Calculated properties

crystal & space group & system & theory & ionization energy [eV] \\
\hline
CuNbO3 & P-1 & (010) surface, 9.0 Å film & r2SCAN+D3(BJ)-ATM & 5.32 \\